Q: What does DFT-r2SCAN give for rhombohedral Ti2GeC (space group R-3m, #166)?
A: The reflectance dip wavelength is 610 nm and the R at the reflectance dip is 47 %.

Q: What does DFT-r2SCAN give for tetragonal Sc2FeAgC (space group P4/mmm, #123)?
A: The reflectance dip wavelength is 420 nm and the R at the reflectance dip is 37 %.

Q: What does DFT-r2SCAN give for orthorhombic BaAu4Sn (space group Cmcm, #63)?
A: The reflectance dip wavelength is 460 nm and the R at the reflectance dip is 48 %.

Q: What does DFT-r2SCAN give for monoclinic YGaAl (space group C2/m, #12)?
A: The reflectance dip wavelength is 650 nm and the R at the reflectance dip is 48 %.

Q: What does DFT-r2SCAN give for hexagonal Sc2Zn6Ge3 (space group P-62m, #189)?
A: The reflectance dip wavelength is 440 nm and the R at the reflectance dip is 57 %.

Q: What does DFT-r2SCAN give for CrB-type niobium monoboride?
A: The reflectance dip wavelength is 420 nm and the R at the reflectance dip is 42 %.

Task: estimate the DFT-r2SCAN result for SrCaIr2 (space group Amm2).
Answer: reflectance dip wavelength 630 nm and R at the reflectance dip 35 %

Q: What does DFT-r2SCAN give for hexagonal Mg3PtIn3 (space group P63/mmc, #194)?
A: The reflectance dip wavelength is 690 nm and the R at the reflectance dip is 71 %.

Q: What does DFT-r2SCAN give for orthorhombic ordered Ba0.5Sr0.5Ga0.5Al0.5 (space group Amm2, #38)?
A: The reflectance dip wavelength is 400 nm and the R at the reflectance dip is 36 %.

Task: estimate the DFT-r2SCAN result for CeGa2Al2 (space group I4/mmm).
Answer: reflectance dip wavelength 550 nm and R at the reflectance dip 55 %

Q: What does DFT-r2SCAN give for trigonal PdPt2Sn6 (space group P-3m1, #164)?
A: The reflectance dip wavelength is 400 nm and the R at the reflectance dip is 53 %.

Q: What does DFT-r2SCAN give for tetragonal TiNb2Zn (space group P4/mmm, #123)?
A: The reflectance dip wavelength is 460 nm and the R at the reflectance dip is 56 %.

Task: estimate the DFT-r2SCAN result for tetragonal LaNi2SnSb (space group P4/nmm, #129).
Answer: reflectance dip wavelength 420 nm and R at the reflectance dip 38 %

Q: What does DFT-r2SCAN give for ZrCuIn (space group F-43m)?
A: The reflectance dip wavelength is 410 nm and the R at the reflectance dip is 43 %.

Task: estimate the DFT-r2SCAN result for tetragonal RbCo2As2 (space group I4/mmm, #139).
Answer: reflectance dip wavelength 530 nm and R at the reflectance dip 33 %